{"compound": "Ti", "system": "(0001) surface slab, approximately 12 Å thick, with Cu on the outermost Ti sites", "method": "GGA-PBEsol", "nearest-neighbor distance averaged over all atoms [Å]": 2.635, "geometric thickness (center to center of the outermost atoms) [Å]": 8.478, "nearest-neighbour distance from a substitution site to the rest of the slab [Å]": 2.591}
{"compound": "AgCd", "space_group": "Pm-3m", "system": "(110) surface, 4.7 Å film", "method": "r2SCAN meta-GGA", "nearest-neighbor distance averaged over all atoms [Å]": 2.901, "geometric slab thickness excluding atomic radii [Å]": 2.514, "shortest interatomic distance [Å]": 2.901}
{"compound": "WSTe", "space_group": "R3m", "system": "sheet, 1 layer", "method": "r2SCAN+D3(BJ)", "nearest-neighbor distance averaged over all atoms [Å]": 2.523, "geometric thickness (center to center of the outermost atoms) [Å]": 3.370, "a-axis lattice constant [Å]": 3.349}
{"compound": "L10 AuCu(1 1 0)", "space_group": "P4/mmm", "system": "thickness t = 10.3 Å", "method": "GGA-PBE", "nearest-neighbor distance averaged over all atoms [Å]": 2.681, "geometric slab thickness excluding atomic radii [Å]": 8.190, "shortest interatomic distance [Å]": 2.658}